r²SCAN+rVV10 run on SiMe4 adsorbed on bare α-quartz SiO2(0001), closed by siloxane bridges, molecularly adsorbed at 0.70 per nm² finished: shortest nonbonded distance from adsorbate H to surface O = 2.60 Å